Computed values

When a C atom (in C10H10O3Sc; bonded to H and 2 C; C-C 1.35 to 1.47 Å) of the adsorbed product of the step O-Sc(C5H5)2* + O3 → O-Sc(C5H5)(C5H5O3)* (earlier: ScCp3 binds at O-H and loses Cp as CpH) on (101) surface of α-cristobalite SiO$_2$ with a single-silanol density of 4.9 nm⁻² (adsorbed at an areal density of 0.61/nm²) is calculated with r2SCAN ΔSCF on r2SCAN+rVV10 geometries (remark: its lab check passed, but had no case like this; the product may have lower forms), the C 1s binding energy (referenced to the vacuum level of the adsorbate-free surface, calibrated to one measured line) is 289.89 eV.

When a C atom (bonded to 3 F and C; one of 2 alike) of intact adsorbed hexafluoroacetylacetone (enol) on amorphous Al$_2$O$_3$ with a surface fluorine density of 7.2 nm⁻² (adsorbed at an areal density of 0.90/nm²) is calculated with r2SCAN ΔSCF on r2SCAN+rVV10 geometries (remark: its lab check passed, but had no case like this; one small patch, and a learned potential made the glass; the surface is metastable, as it has a lower form), the C 1s binding energy (referenced to the vacuum level of the adsorbate-free surface, calibrated to one measured line) is 299.01 eV.

We ran HSE06 ΔSCF on r2SCAN+rVV10 geometries on a C atom (bonded to 2 H, C and Zn) of intact adsorbed ZnEt2 on hydroxylated wurtzite ZnO(0001), with 5.6 bridging OH per nm² (coverage 0.92 per nm²) (remark: its lab check passed, but had no case like this; the slab has an unscreened polarization field; the slab's own field lowers the top's lines by roughly 0.2 eV against the substrate's; at best metastable, as a reacted form is lower; a bond of the surface opens) and found that its C 1s binding energy (referenced to the vacuum level of the adsorbate-free surface, calibrated to one measured line) is 287.24 eV.

We ran PBEsol ΔSCF on r2SCAN+rVV10 geometries on a C atom (bonded to H and 2 O, and to O of the surface) of intact adsorbed HCOOH on bare monoclinic HfO2(001) (coverage 0.95 per nm²) (remark: its lab check passed, but had no case like this; the surface is metastable, as it has a lower form; at best metastable, as a reacted form is lower; a bond of the surface opens) and found that its C 1s binding energy (referenced to the vacuum level of the adsorbate-free surface, calibrated to one measured line) is 295.06 eV.

We ran r2SCAN ΔSCF on r2SCAN+rVV10 geometries on a C atom (in C2H6Al; bonded to 3 H and Al, and to Cu of the surface) of the adsorbed product of the step AlMe3 → AlMe2* + Me* on bare Cu(110) (coverage 0.93 per nm²) (remark: its lab check passed, but had no case like this; the product may have lower forms) and found that its C 1s BE (vs. E$_F$, one-point calibration to experiment) is 283.68 eV.

When a C atom (in C8H21HfO4; bonded to 2 H, O and C; C-O 1.41 Å, C-C 1.52 Å; one of 3 alike) of reacted Hf(OEt)4 (turned into C8H21HfO4 (with H from the slab, on Ru)) on (0001) surface of ruthenium with every fcc hollow occupied by one hydrogen atom (adsorbed at an areal density of 0.63/nm²) is calculated with PBEsol ΔSCF on r2SCAN+rVV10 geometries (remark: its lab check passed, but had no case like this; other products may be lower), the C 1s BE (vs. E$_F$, one-point calibration to experiment) is 285.97 eV.

We ran PBEsol ΔSCF on r2SCAN+rVV10 geometries on a C atom (in CHO2, which has no bond to the surface; bonded to H and 2 O) of reacted HCOOH (split into CHO2 (with no bond to the surface) and H (on N)) on GaN(0001), with NH2 on three in four of the top Ga atoms and NH3 on the rest (coverage 0.95 per nm²) (remark: its lab check passed, but had no case like this; the slab has an unscreened polarization field; the slab's own field lowers the top's lines by roughly 0.2 eV against the substrate's; other products may be lower; less sure, as electrons probably drifted into a level that the hole pulls down) and found that its C 1s binding energy (referenced to the vacuum level of the adsorbate-free surface, calibrated to one measured line) is 291.54 eV.

When a C atom (in C2H5; bonded to 3 H and C; one of 2 alike) of reacted GaEt3 (split into C2H5Ga (on Pd) and 2 × C2H5 (on Pd)) on bare Pd(111) (coverage 0.95 per nm²) is calculated with RPBE ΔSCF on r2SCAN+rVV10 geometries (remark: its lab check passed, but had no case like this; other products may be lower), the C 1s BE (vs. E$_F$, one-point calibration to experiment) is 284.00 eV.

When a C atom (bonded to H and 2 C; C-C 1.40 to 1.46 Å) of intact adsorbed Pt(MeCp)Me3 on clean cubic TaN(100) in a distorted geometry (adsorbed at an areal density of 0.65/nm²) is calculated with r2SCAN ΔSCF on r2SCAN+rVV10 geometries (remark: its lab check passed, but had no case like this; the thin slab distorts; the surface is metastable, as it has a lower form; partly dissociated, with a bond stretched by over 18%; the slab is probably too thin, so it may be 0.4 eV off), the C 1s BE (vs. E$_F$, one-point calibration to experiment) is 284.60 eV.

When a C atom (bonded to O and Co, and to N of the surface; one of 2 alike) of intact adsorbed dicobalt hexacarbonyl tert-butylacetylene on bare β-Si3N4(0001) (coverage 0.67 per nm²) is calculated with PBEsol ΔSCF on r2SCAN+rVV10 geometries (remark: its lab check passed, but had no case like this; the surface is metastable, as it has a lower form; partly dissociated, with a bond stretched by over 18%; at best metastable, as a reacted form is lower; a bond of the surface opens; less sure, as electrons probably drifted into a level that the hole pulls down), the C 1s binding energy (referenced to the vacuum level of the adsorbate-free surface, calibrated to one measured line) is 292.22 eV.

We ran PBEsol ΔSCF on r2SCAN+rVV10 geometries on a C atom (bonded to H, 2 C and Mo; C-C 1.45 to 1.48 Å, C-Mo 2.27 Å) of intact adsorbed Mo(C6H6)2 on clean W(110) (adsorbed at an areal density of 0.88/nm²) (remark: its lab check passed, but had no case like this; partly dissociated, with a bond stretched by over 18%) and found that its C 1s BE (vs. E$_F$, one-point calibration to experiment) is 283.87 eV.

We ran HSE06 ΔSCF on r2SCAN+rVV10 geometries on a C atom (bonded to O and Co; one of 5 alike) of intact adsorbed dicobalt hexacarbonyl tert-butylacetylene on bare Ge(100), with buckled dimers (p(2×2)) (coverage 0.78 per nm²) (remark: its lab check passed, but had no case like this; partly dissociated, with a bond stretched by over 18%; less sure, as electrons probably drifted into a level that the hole pulls down) and found that its C 1s binding energy (referenced to the vacuum level of the adsorbate-free surface, calibrated to one measured line) is 292.46 eV.

When a C atom (bonded to 3 H and N; one of 6 alike) of intact adsorbed In(NMe2)3 on a-InGaZnO$_4$ functionalized with OH at 6.9 groups/nm² (adsorbed at an areal density of 0.86/nm²) is calculated with r2SCAN ΔSCF on r2SCAN+rVV10 geometries (remark: its lab check passed, but had no case like this; one small patch, and a learned potential made the glass; the surface is metastable, as it has a lower form), the C 1s binding energy (referenced to the vacuum level of the adsorbate-free surface, calibrated to one measured line) is 290.65 eV.

We ran r2SCAN ΔSCF on r2SCAN+rVV10 geometries on a C atom (bonded to H and 2 C, and to Co of the surface; one of 3 alike) of intact adsorbed benzotriazole on clean Co(0001) (adsorbed at an areal density of 1.19/nm²) (remark: its lab check passed, but had no case like this) and found that its C 1s BE (vs. E$_F$, one-point calibration to experiment) is 284.59 eV.

We ran PBEsol ΔSCF on r2SCAN+rVV10 geometries on a C atom (in C7H18NSi, which has no bond to the surface; bonded to 3 H and Si; C-Si 1.86 Å) of reacted trimethyl(pyrrolidino)silane (turned into C7H18NSi (with H from the slab, with no bond to the surface)) on hydroxylated anatase TiO2(001), with 4.7 terminal OH per nm² (coverage 0.78 per nm²) (remark: its lab check passed, but had no case like this; the real surface's full reconstruction is left out; other products may be lower) and found that its C 1s binding energy (referenced to the vacuum level of the adsorbate-free surface, calibrated to one measured line) is 291.02 eV.

We ran r2SCAN ΔSCF on r2SCAN+rVV10 geometries on a C atom (bonded to 3 H and C; one of 6 alike) of intact adsorbed Ti(OiPr)4 on pristine (001) facet of C54-type TiSi$_2$ (adsorbed at an areal density of 0.64/nm²) (remark: its lab check passed, but had no case like this; the thin slab distorts; the surface is metastable, as it has a lower form; the hole is probably overscreened in this small cell; a charge-transfer final state, so the main line may lie higher) and found that its C 1s BE (vs. E$_F$, one-point calibration to experiment) is 285.33 eV.

When a C atom (bonded to H and 2 C; one of 2 alike) of intact adsorbed CoCp(CO)2 on clean Al(111) (adsorbed at an areal density of 0.91/nm²) is calculated with PBEsol ΔSCF on r2SCAN+rVV10 geometries (remark: its lab check passed, but had no case like this; partly dissociated, with a bond stretched by over 18%), the C 1s BE (vs. E$_F$, one-point calibration to experiment) is 283.89 eV.

We ran r2SCAN ΔSCF on r2SCAN+rVV10 geometries on a C atom (in C5H7O2; bonded to H and 2 C, and to C of the surface) of reacted acetylacetone (enol) (split into C5H7O2 (on C) and H (on C)) on (2×1)-reconstructed bare diamond(100) surface with unbuckled dimers (adsorbed at an areal density of 0.99/nm²) (remark: other products may be lower) and found that its C 1s binding energy (referenced to the vacuum level of the adsorbate-free surface, calibrated to one measured line) is 290.42 eV, its C 1s core-level shift with respect to the substrate line is -0.53 eV, its C 1s core-level shift excluding final-state screening, relative to the same line of the substrate is -1.00 eV and its final-state contribution to the C 1s core-level shift relative to the substrate peak is 0.47 eV.

We ran r2SCAN ΔSCF on r2SCAN+rVV10 geometries on a C atom (in C5H12CuNO; bonded to 2 H, N and C) of the adsorbed product of the step Si-H* + Cu(dmap)2 → Si-Cu(dmap)* + Hdmap (dmap = 1-dimethylamino-2-propoxo) on 2×1-reconstructed Si(100) slab with both atoms of every dimer singly H-terminated (adsorbed at an areal density of 0.85/nm²) (remark: its lab check passed, but had no case like this; the product may have lower forms) and found that its C 1s binding energy (referenced to the vacuum level of the adsorbate-free surface, calibrated to one measured line) is 290.35 eV.

When a C atom (bonded to 3 H and Al; one of 2 alike) of intact adsorbed AlMe2(OiPr) on OH-terminated 4H-SiC(0001) (one OH per surface Si atom) (adsorbed at an areal density of 1.02/nm²) is calculated with r2SCAN ΔSCF on r2SCAN+rVV10 geometries (remark: its lab check passed, but had no case like this; an idealized termination), the C 1s binding energy (referenced to the vacuum level of the adsorbate-free surface, calibrated to one measured line) is 287.80 eV, the C 1s core-level shift with respect to the substrate line is 0.15 eV, the C 1s core-level shift excluding final-state screening, relative to the same line of the substrate is -1.64 eV and the final-state contribution to the C 1s core-level shift relative to the substrate peak is 1.79 eV.

We ran PBEsol ΔSCF on r2SCAN+rVV10 geometries on a C atom (in C2H5Zn; bonded to 3 H and C) of reacted ZnEt2 (split into C2H5Zn (on F) and C2H5 (on Al)) on F-covered AlN(0001) (3 F per 4 topmost Al) (adsorbed at an areal density of 1.00/nm²) (remark: its lab check passed, but had no case like this; the slab has an unscreened polarization field; the slab's own field lowers the top's lines by roughly 0.55 eV against the substrate's; other products may be lower) and found that its C 1s binding energy (referenced to the vacuum level of the adsorbate-free surface, calibrated to one measured line) is 289.55 eV.

We ran PBEsol ΔSCF on r2SCAN+rVV10 geometries on a C atom (in C12H29N3Ta; bonded to N and 3 C) of the adsorbed product of the step Ta(NtBu)(NEt2)3 → Ta(NtBu)(NEt2)2* + NEt2* on bare TiN(100) (coverage 0.86 per nm²) (remark: its lab check passed, but had no case like this; the product may have lower forms; the hole is probably overscreened in this small cell) and found that its C 1s BE (vs. E$_F$, one-point calibration to experiment) is 287.07 eV.

We ran HSE06 ΔSCF on r2SCAN+rVV10 geometries on a C atom (bonded to 2 C and 2 Co) of intact adsorbed dicobalt hexacarbonyl tert-butylacetylene on hydroxylated monoclinic ZrO$_2$($\bar{1}$11) surface (4.5 bridging OH/nm²) (adsorbed at an areal density of 0.75/nm²) (remark: its lab check passed, but had no case like this; at best metastable, as a reacted form is lower; less sure, as electrons probably drifted into a level that the hole pulls down) and found that its C 1s binding energy (referenced to the vacuum level of the adsorbate-free surface, calibrated to one measured line) is 289.63 eV.

When a C atom (in C6H14N; bonded to 3 H and C; one of 4 alike) of the adsorbed product of the step SiH3(NiPr2) → SiH3* + NiPr2* on Mo(110) surface with a 1/2 ML (2×1) oxygen overlayer in threefold sites (adsorbed at an areal density of 0.89/nm²) is calculated with PBEsol ΔSCF on r2SCAN+rVV10 geometries (remark: its lab check passed, but had no case like this; the product may have lower forms), the C 1s BE (vs. E$_F$, one-point calibration to experiment) is 284.27 eV.